## intermetallic MgRh2Bi [P4/mmm]
DFT (r2SCAN) results
partial DOS of Rh 4d states at EF per eV and Rh atom: 0.36
partial DOS of Bi 6s states at EF per eV and Bi atom: 0.079
partial DOS of Bi 6p states at EF per eV and Bi atom: 0.23

## MgRh6Zn5 [Immm]
DFT (r2SCAN) results
partial DOS of Rh 4d states at EF per eV and Rh atom: 0.74
partial DOS of Zn 3d states at EF per eV and Zn atom: 0.025

## intermetallic Mg6PdBi2 [P-62m]
DFT (r2SCAN) results
partial DOS of Pd 4d states at EF per eV and Pd atom: 0.068
partial DOS of Bi 6s states at EF per eV and Bi atom: 0.011
partial DOS of Bi 6p states at EF per eV and Bi atom: 0.82

## Ba2Pd6GaP [R-3m]
DFT (r2SCAN) results
partial DOS of Ba 5d states at EF per eV and Ba atom: 0.069
partial DOS of Pd 4d states at EF per eV and Pd atom: 0.12
partial DOS of Ga 4s states at EF per eV and Ga atom: 0.001
partial DOS of Ga 4p states at EF per eV and Ga atom: 0.059
partial DOS of P 3p states at EF per eV and P atom: 0.21

## Ti3GeCN [P-3m1]
DFT (r2SCAN) results
partial DOS of Ti 3d states at EF per eV and Ti atom: 0.55
partial DOS of Ge 4s states at EF per eV and Ge atom: 0.012
partial DOS of Ge 4p states at EF per eV and Ge atom: 0.15
partial DOS of C 2p states at EF per eV and C atom: 0.032
partial DOS of N 2p states at EF per eV and N atom: 0.13

## Sc2HfFe [Pnma]
DFT (r2SCAN) results
partial DOS of Sc 3d states at EF per eV and Sc atom: 0.57
partial DOS of Hf 5d states at EF per eV and Hf atom: 0.82
partial DOS of Fe 3d states at EF per eV and Fe atom: 0.56

## Hf6FeSn2 [P-62m]
DFT (r2SCAN) results
partial DOS of Hf 5d states at EF per eV and Hf atom: 0.81
partial DOS of Fe 3d states at EF per eV and Fe atom: 0.86
partial DOS of Sn 5s states at EF per eV and Sn atom: 0.011
partial DOS of Sn 5p states at EF per eV and Sn atom: 0.16

## Sr2Pd3InGa4 [P-4m2]
DFT (r2SCAN) results
partial DOS of Sr 4d states at EF per eV and Sr atom: 0.57
partial DOS of Pd 4d states at EF per eV and Pd atom: 0.27
partial DOS of In 5s states at EF per eV and In atom: 0.031
partial DOS of In 5p states at EF per eV and In atom: 0.34
partial DOS of Ga 4s states at EF per eV and Ga atom: 0.056
partial DOS of Ga 4p states at EF per eV and Ga atom: 0.66